First-principles data

| crystal | system | functional | remark | result |
|---|---|---|---|---|
| Al-N scission by HO2⁻(aq) (no O-O scission in the anion, AlN modeled as the cluster Al(OH)2(H2O)-NHAl(OH)2(H2O)) | 3 extra explicit H2O, [etchant] = 1 M, incoming ligand coordinates to the metal first | ωB97M-V/SMD//B3LYP-D4 | this method missed its lab check; includes the metal's uptake of water; the metal may hold too few waters; forms with a further bridge, which can be much lower, were left out | E_elec(RC) rel. to isolated reactants -140.5 kJ/mol; relative electronic energy of TS1 (Al–O formation and 2 H transfers, separated reactants taken as zero) -80.1 kJ/mol; relative electronic energy of the intermediate with the bond uncleaved and a new ligand other than water at the metal center (separated reactants = 0) -132.4 kJ/mol; ΔE_elec of the Al–N bond-breaking transition state TS2 vs. separated reactants -72.0 kJ/mol; electronic energy of the post-reactive complex measured from the reactants at infinite separation -156.7 kJ/mol |
| the aqueous cleavage of the Si-Si bond of Si(SiH3)(OH)2-SiH3 (a cluster model of silicon) by F⁻ | 3 further explicit waters, etchant at 1 mol/L, associative path | ωB97M-V/SMD//B3LYP-D4 | this method missed its lab check | E_elec(RC) rel. to isolated reactants -57.6 kJ/mol; electronic energy of the first saddle point (Si–F bond formation) measured from the separated reactants -33.8 kJ/mol; electronic energy of the first intermediate (adduct) relative to the separated reactants -48.0 kJ/mol; electronic energy of transition state 2, where the silicon–silicon bond breaks, relative to infinitely separated reactants -26.7 kJ/mol; electronic energy of the post-cleavage intermediate Int2 (new ligand on the central atom) relative to the separated-reactant asymptote -42.8 kJ/mol; electronic energy of TS3 (H transfer) relative to the separated reactants -33.3 kJ/mol |
| the aqueous oxidation of the Ga-Sb bond of Ga(OH)2(H2O)-SbH2 (a cluster model of GaSb) by H2O2 | 3 further explicit waters, etchant at 1 mol/L, multistep oxidation | ωB97M-V/SMD//B3LYP-D4 | this method missed its lab check; includes the metal's uptake of water; the metal may hold too few waters | E_elec(RC) rel. to isolated reactants -66.9 kJ/mol; E_elec rel. to isolated reactants (TS1, Ga-O formation/H transfer) -2.6 kJ/mol; relative electronic energy of the intermediate with the bond uncleaved and a new ligand other than water at the metal center (separated reactants = 0) -63.1 kJ/mol; electronic energy of the post-reactive complex measured from the reactants at infinite separation -407.6 kJ/mol |
| aqueous cleavage of the Si-O bond of Si(OH)3-OSiH3 (a cluster model of SiO2) by water (helped by NH4⁺) | explicit solvation by 3 further H2O, 1 mol dm⁻³ etchant, by an associative mechanism | ωB97M-V/SMD//B3LYP-D4 | this method missed its lab check | E_elec(RC) rel. to isolated reactants -50.5 kJ/mol; E_elec rel. to isolated reactants (TS1, Si-O formation/H transfer) 6.3 kJ/mol; electronic energy of the first intermediate (adduct) relative to the separated reactants 6.2 kJ/mol; electronic energy ΔE of the second TS (transfer of H) measured from the separated reactants 15.2 kJ/mol; E_elec rel. to isolated reactants (2nd intermediate, adduct) 2.2 kJ/mol; ΔE_el of the Si–O bond-breaking transition state TS3 vs. separated reactants 3.3 kJ/mol |
| cleavage of the Si–C bond of Si(OSiH3)3–CH3, a molecular model of a low-κ organosilicate dielectric, by a pair of HF molecules in water | extra explicit H2O: 3, etchant: 1 mol/L, preassociated, mechanism: associative | ωB97M-V/SMD//B3LYP-D4 | this method missed its lab check | E_elec(RC) rel. to isolated reactants -28.7 kJ/mol; E_elec rel. to isolated reactants (TS1, Si-F formation/H transfer) 6.0 kJ/mol; electronic energy of the adduct intermediate relative to the separated reactants -7.5 kJ/mol; electronic energy of transition state 2, where the silicon–carbon bond breaks and 2 hydrogen transfers occur, relative to infinitely separated reactants 102.3 kJ/mol; electronic energy of the post-reactive complex measured from the reactants at infinite separation -131.5 kJ/mol |
| splitting of the Si–Br bond in Si(SiH3)3–Br (a cluster mimicking Si after halogen-based etching) on reaction with HF under aqueous conditions | explicit solvation by 3 further H2O, 1 mol dm⁻³ etchant, by an associative mechanism | ωB97M-V/SMD//B3LYP-D4 | this method missed its lab check | E_elec(RC) rel. to isolated reactants -26.9 kJ/mol; relative electronic energy of TS1 (Si–F formation and 2 H transfers, separated reactants taken as zero) -20.1 kJ/mol; electronic energy of the adduct intermediate relative to the separated reactants -62.6 kJ/mol; electronic energy of the post-reactive complex measured from the reactants at infinite separation -71.2 kJ/mol |
| aqueous PO(OH)2-OSi(OH)3 + H3O⁺ reaction (acid hydrolysis of the P–O bond, cluster model of phosphosilicate glass) | explicit solvation by 3 further H2O, 1 mol dm⁻³ etchant, by an associative mechanism | ωB97M-V/SMD//B3LYP-D4 | this method missed its lab check; probably too high, as the hydronium must stay beside the bond | E_elec(RC) rel. to isolated reactants -66.9 kJ/mol; E_elec rel. to isolated reactants (TS1, P-O formation/H transfer) 32.2 kJ/mol; electronic energy of the adduct intermediate relative to the separated reactants 26.4 kJ/mol; electronic energy of transition state 2, where the phosphorus–oxygen bond breaks and 2 hydrogen transfers occur, relative to infinitely separated reactants 49.1 kJ/mol; electronic energy of the post-reactive complex measured from the reactants at infinite separation -59.2 kJ/mol |
| the aqueous cleavage of the Si-N bond of Si(NH2)2(OH)-NHSiH3 (a cluster model of silicon nitride) by NH2OH (by its O) | 3 further explicit waters, etchant at 1 mol/L, associative path | ωB97M-V/SMD//B3LYP-D4 | this method missed its lab check | E_elec(RC) rel. to isolated reactants -36.1 kJ/mol; electronic energy of the first saddle point (Si–O bond formation) measured from the separated reactants -7.5 kJ/mol; electronic energy of the first intermediate (adduct) relative to the separated reactants -47.2 kJ/mol; electronic energy ΔE of the second TS (transfer of H) measured from the separated reactants -43.6 kJ/mol; E_elec rel. to isolated reactants (2nd intermediate, adduct) -79.1 kJ/mol; electronic energy of the third transition state (2 hydrogen transfers) with respect to the isolated reactants -6.5 kJ/mol |
| aqueous cleavage of the Si-H bond of Si(SiH3)3-H (a cluster model of silicon) by HF2⁻ with NH4⁺ | extra explicit H2O: 3, etchant: 1 mol/L, preassociated, mechanism: associative | ωB97M-V/SMD//B3LYP-D4 | this method missed its lab check | E_elec(RC) rel. to isolated reactants -24.0 kJ/mol; electronic energy of the first saddle point (Si–F bond formation) measured from the separated reactants 30.6 kJ/mol; electronic energy of the adduct intermediate relative to the separated reactants 17.6 kJ/mol; electronic energy of TS2 (Si–H bond cleavage and H transfer) relative to separated reactants 41.7 kJ/mol; electronic energy of the post-reactive complex measured from the reactants at infinite separation -66.3 kJ/mol |
| wet-etch step in which HF in water breaks the W-O bond of the WO3 cluster model WO2(OH)-OWO2OH | 3 extra explicit H2O, [etchant] = 1 M, incoming ligand coordinates to the metal first | ωB97M-V/SMD//B3LYP-D4 | this method missed its lab check; includes the metal's uptake of water; the metal may hold too few waters; forms with a further bridge, which can be much lower, were left out | E_elec(RC) rel. to isolated reactants -87.9 kJ/mol; electronic energy of the first saddle point (W–F bond formation) measured from the separated reactants -81.3 kJ/mol; relative electronic energy of the intermediate with the bond uncleaved and a new ligand other than water at the metal center (separated reactants = 0) -128.1 kJ/mol; ΔE_elec of the W–O bond-breaking transition state TS2 vs. separated reactants -74.5 kJ/mol; electronic energy of the post-reactive complex measured from the reactants at infinite separation -78.7 kJ/mol |
| Si–N scission of a water-solvated silicon nitride cluster (Si(NHSiH3)3-NH2) by HF in combination with the H3O⁺ cation | extra explicit H2O: 3, etchant: 1 mol/L, preassociated, mechanism: associative | ωB97M-V/SMD//B3LYP-D4 | this method missed its lab check | E_elec(RC) rel. to isolated reactants -97.3 kJ/mol; relative electronic energy of TS1 (Si–F formation and 2 H transfers, separated reactants taken as zero) -85.9 kJ/mol; electronic energy of the first intermediate (adduct) relative to the separated reactants -139.5 kJ/mol; electronic energy ΔE of the second TS (transfer of H) measured from the separated reactants -132.1 kJ/mol; E_elec rel. to isolated reactants (2nd intermediate, adduct) -164.4 kJ/mol; ΔE_el of the Si–N bond-breaking transition state TS3 vs. separated reactants -103.7 kJ/mol |
| H3O⁺-mediated Si–C bond hydrolysis in Si(OH)3–CH3 (low-k SiCOH cluster model) in aqueous solution | 3 additional explicit water molecules, 1 M etchant, dissociative pathway | ωB97M-V/SMD//B3LYP-D4 | this method missed its lab check; probably too high, as the hydronium must stay beside the bond | E_elec(RC) rel. to isolated reactants -39.4 kJ/mol; electronic energy of the first transition state relative to the separated reactants (Si-C breaks and H transfer) 116.4 kJ/mol; electronic energy of the intermediate relative to the separated reactants (with the bond broken and nothing in its place) 90.8 kJ/mol; electronic energy of the post-reactive complex measured from the reactants at infinite separation -109.1 kJ/mol |